Relaxed structures from a DFT study of Hg on Ti's site in SrTiO3 (I4/mcm)

They can include metastable forms, forms that only their symmetry keeps from distorting, and reference structures, such as a clean host or a free molecule. Many lattices were held, and may come from another functional. Learned potentials proposed many of the starting structures, and made any amorphous part.

A supercell with the defect (1 Hg, 78 O, 26 Sr and 25 Ti atoms, charge -2), relaxed in r2SCAN:
130
Lattice="11.0356 -5.5178 0 8.2767 8.2767 3.913 -2.7588 2.759 11.7386" pbc="T T T"
Ti 0.033 -0.01 0.027
Sr 5.525 2.726 1.949
Sr 11.031 -2.786 1.975
O 8.292 -2.584 2
O 10.91 -0.219 2.021
O 5.485 -0.121 1.969
Sr 2.771 0.02 1.978
Sr 8.274 0.019 1.969
O 2.752 2.848 1.984
O 9.565 -4.193 3.804
O 15.12 1.301 3.79
O 6.826 1.446 3.775
O 9.557 6.82 3.803
Ti 8.289 -2.757 3.924
Ti 11.027 -0.006 3.889
O 4.061 1.314 3.871
O 9.585 1.305 3.858
O 1.308 1.447 3.863
O 12.339 1.415 3.85
Ti 2.757 2.762 3.923
Ti 8.277 2.762 3.921
Ti 5.536 5.505 3.897
O 6.822 6.951 3.885
O 4.195 -1.434 4.036
O 6.943 -1.314 4.014
O 12.468 -1.326 4.008
Ti 5.531 0.011 3.956
Ti 13.814 2.764 3.955
O 4.188 4.073 4.016
O 9.709 4.061 4.015
Ti 11.07 5.51 3.955
O 9.701 -1.454 4.109
O 6.969 4.184 4.112
O 15.254 4.064 4.15
O 12.438 4.203 4.201
Sr 2.714 0.051 5.841
O 10.961 5.746 5.849
O 8.248 -2.881 5.905
Sr 11.034 -2.741 5.899
Sr 8.281 -0.018 5.879
Sr 13.78 -0.025 5.869
O 11.045 0.113 5.911
O 5.617 0.194 5.862
O 13.843 2.528 5.937
O 8.243 2.558 5.877
O 2.751 2.67 5.892
Sr 11.017 2.729 5.863
Sr 16.564 2.741 5.904
Sr 5.528 2.777 5.875
Sr 8.271 5.544 5.867
Sr 13.817 5.54 5.905
O 5.47 5.643 5.907
O 8.289 8.169 5.887
O 4.031 -0.953 7.648
O 12.365 4.069 7.594
O 9.547 4.206 7.609
Ti 8.279 -2.789 7.849
O 6.755 -1.492 7.766
O 9.531 -1.259 7.774
Ti 5.546 0.011 7.846
Ti 11.029 -0.018 7.819
Ti 2.792 2.749 7.85
Ti 8.286 2.752 7.807
Ti 13.78 2.753 7.816
O 1.271 4.056 7.784
O 6.805 4.061 7.753
O 15.092 4.216 7.778
O 4.007 4.291 7.781
Ti 5.491 5.524 7.825
Ti 11.037 5.502 7.802
O 1.498 1.28 7.904
O 9.751 1.478 7.934
O 4.305 1.618 7.926
O 6.958 6.838 7.906
Ti 8.272 8.274 7.865
O 7.021 1.309 7.978
O 12.484 1.305 7.975
O 15.258 1.476 8.004
O 9.695 6.979 7.969
O 11.007 5.166 9.578
Sr 8.261 5.491 9.719
O 8.218 -2.625 9.808
O 5.482 -0.132 9.818
O 11.018 -0.12 9.816
Sr 8.274 -0.016 9.797
Sr 2.783 0.059 9.801
Sr 11.022 2.692 9.788
Sr 0.018 2.767 9.821
Sr 5.54 2.782 9.81
O 2.749 2.866 9.797
O 8.311 2.906 9.803
O 13.727 2.93 9.823
O 5.559 5.384 9.805
Sr 2.745 5.496 9.783
Sr 13.796 5.522 9.776
Sr 5.511 8.295 9.777
O 8.176 8.489 9.774
O 9.286 6.828 11.526
O 1.298 1.441 11.65
O 4.001 6.713 11.632
Ti 11.025 0.012 11.739
O 9.51 1.196 11.684
O 4.032 1.281 11.688
O 6.767 1.442 11.65
O 12.3 1.447 11.698
Ti 13.83 2.747 11.74
Ti 8.264 2.753 11.742
Hg 11.081 5.52 11.737
Ti 5.527 5.558 11.738
O 6.678 7.073 11.701
O 9.742 -1.5 11.838
Ti 5.521 0.006 11.768
Ti 2.774 2.769 11.772
O 4.218 4.023 11.838
O 15.36 3.964 11.83
O 1.445 4.198 11.832
Ti 8.27 8.288 11.766
O 6.956 -1.31 11.855
O 6.975 4.227 11.853
O 7.009 9.834 11.88
O 9.673 3.825 12.044
O 12.723 4.122 12.124
Sr 11.085 2.715 13.733
Sr 8.316 5.516 13.691
O 5.502 5.644 13.716
O 8.303 8.139 13.716
Sr 5.542 8.265 13.737
Sr 13.839 5.544 13.797
O 2.888 8.022 13.768
O 10.954 5.862 13.933
